Computed values

InCu2Sb (R-3m)
functional: DFT (PBEsol)
remark: without LO-TO splitting
highest phonon wavenumber at q = 0 (without LO–TO splitting): 162 cm^-1

L12 FePt3 (Pm-3m)
functional: SevenNet-0 (machine-learned potential)
remark: not the ground state; without LO-TO splitting
highest phonon wavenumber at q = 0 (without LO–TO splitting): 138 cm^-1

InGa3As2Sb2 (R3m)
functional: r2SCAN meta-GGA
remark: without LO-TO splitting
highest phonon wavenumber at q = 0 (without LO–TO splitting): 254 cm^-1

MgNbIrNi (F-43m)
functional: SevenNet-l3i5 (machine-learned potential)
remark: without LO-TO splitting
highest phonon wavenumber at q = 0 (without LO–TO splitting): 293 cm^-1

SrBi2Ga2O7 (R32)
functional: MACE-MPA-0 (machine-learned potential)
remark: without LO-TO splitting
highest phonon wavenumber at q = 0 (without LO–TO splitting): 723 cm^-1

BiSeCl (P2_1/m)
functional: SevenNet-0+D3(BJ) (machine-learned potential)
remark: without LO-TO splitting
highest phonon wavenumber at q = 0 (without LO–TO splitting): 173 cm^-1

Cd4PbS3Te2 (R3m)
functional: SevenNet-0+D3(BJ) (machine-learned potential)
remark: without LO-TO splitting
highest phonon wavenumber at q = 0 (without LO–TO splitting): 270 cm^-1

SrBi2O6 (P-31m), +4.5% (10-10) biaxial strain
functional: r2SCAN meta-GGA
remark: without LO-TO splitting
highest phonon wavenumber at q = 0 (without LO–TO splitting): 557 cm^-1